When Nb3IrSi4 [Pm] is calculated with PET-OMat-S (machine-learned potential), the Hill shear modulus is 56.72 GPa, the Young's modulus E in the Hill approximation is 154.5 GPa, the Poisson's ratio (Voigt–Reuss–Hill average) is 0.362, the polycrystalline longitudinal elastic wave velocity v_l is 5.737 km/s, the polycrystalline shear wave velocity is 2.668 km/s and the Debye temperature derived from elastic moduli is 361.2 K.
When PdAuSn8 [C222] is calculated with PET-OMat-S (machine-learned potential), the Hill shear modulus is 15.60 GPa and the Young's modulus E in the Hill approximation is 42.39 GPa.
When CoZnO2 [Cm] is calculated with rigid-ion Morse (force field), the Hill shear modulus is 36.21 GPa and the Young's modulus E in the Hill approximation is 99.58 GPa.
We ran PET-OMat-S+D3(BJ) (machine-learned potential) on VAl3O6 [R3] and found that its Hill shear modulus is 119.7 GPa, its Young's modulus E in the Hill approximation is 305.3 GPa, its C11 is 412.4 GPa, its C12 is 170.7 GPa, its C13 is 126.8 GPa and its C33 is 375.0 GPa.